First-principles data

Within r2SCAN+U, tetragonal Ba2VO4 (I4/mmm) is found to have a formation energy of -2.94 eV atom⁻¹. orthorhombic Y3NiSi3 (Imm2) was studied in r2SCAN, where its formation energy equals -0.84 eV atom⁻¹. Within r2SCAN, trigonal Ti3Ta2C4 (P-3m1) is found to have a formation energy of -0.91 eV atom⁻¹. tetragonal PaSc3Ru3 (I4mm) was studied in r2SCAN, where its formation energy equals -0.50 eV atom⁻¹. Within r2SCAN, rhombohedral Li3Cu4 (R3) is found to have a formation energy of 0.01 eV atom⁻¹. Within HSE06, orthorhombic CdGaBO4 (Pnma) is found to have a formation energy of -1.93 eV atom⁻¹. In experiments on SrCrO4 (monoclinic, P21/c), the formation enthalpy is -1435 kJ/mol. scheelite-type strontium chromate(VI) was studied in r2SCAN, where its formation energy equals -2.55 eV atom⁻¹. Within r2SCAN, tetragonal Sc3Bi2Te (I4/mmm) is found to have a formation energy of -1.00 eV atom⁻¹.